Simulation summary

| Crystal | System | Functional | Remark | Energy of the adsorbed products relative to the separated reactants [eV] |
|---|---|---|---|---|
| W(110) (clean surface) | reaction HfCp(NMe2)3 → C11H22HfN3* + H* (by C-H scission; HfCp(NMe2)3 = (cyclopentadienyl)tris(dimethylamido)hafnium) at a full inhibitor layer of acetic acid (bound by AcOH → C2H3O2* + ½ H2; 7.4 per nm²), less one molecule per cell,, 1.48 nm² of surface per supercell | optB88-vdW//r²SCAN+rVV10 | not checked against measurements; a product has no bond to the surface, and might desorb | 0.47 |